Computed values

When the complex formed by a vacancy on the Al sublattice and Ge replacing Al (VAl–GeAl) in α-aluminium oxide (charge 0, spin 1, about C1 symmetry, nucleus: Al with 6 O at 1.82 to 1.99 Å, 1.94 Å from the atom with the most spin) is calculated with DD-PBE0 on HSE06 geometries (remark: the ground state is unsure), the ²⁷Al nuclear quadrupole coupling constant (NQCC) is 3.39 MHz and the N↑ − N↓ in the atom's Voronoi cell is -0.007 electrons.

When the complex formed by a vacancy on the Al sublattice and O replacing N (VAl–ON) in wurtzite aluminum nitride in P6_3mc (charge 0, spin 1, about Cs symmetry, nucleus: Al with 4 N at 1.87 to 1.89 Å, 1.87 Å from the atom with the most spin, mean of 2 alike, the lower in isotropic coupling's size of 2 such) is calculated with r²SCAN on HSE06 geometries (remark: the sign means little, as η is near 1), the ²⁷Al nuclear quadrupole coupling constant (NQCC) is 2.51 MHz.